SiClF₃* → SiF₃* + Cl* on the Si-terminated NiSi₂(111) surface | harmonic transition-state theory on r2SCAN+rVV10//rev-vdW-DF2 (remark: the same calculation in rev-vdW-DF2 missed its lab check on barriers) | log10 of the forward rate constant in s⁻¹ (200 °C): 3.7 | log10 of the forward rate constant in s⁻¹ (300 °C): 5.2 | log10 of the forward rate constant in s⁻¹ (400 °C): 6.2 | log10 of the backward rate constant in s⁻¹ (300 °C, per site at unit coverages): -2.5 | log10 of the reaction probability per collision from the gas (300 °C): -8.3
surface reaction HCHO_ads → CH₂_ads + O_ads on single-crystal Rh(111) | harmonic transition-state theory on r2SCAN+rVV10//rev-vdW-DF2 (remark: the same calculation in rev-vdW-DF2 missed its lab check on barriers; the slab's lower magnetic state isn't used) | log10 of the forward rate constant in s⁻¹ (200 °C): 1.7 | log10 of the forward rate constant in s⁻¹ (300 °C): 3.7 | log10 of the forward rate constant in s⁻¹ (400 °C): 5.2 | log10 of the backward rate constant in s⁻¹ (300 °C, per site at unit coverages): -1.1 | log10 of the reaction probability per collision from the gas (300 °C): -1.9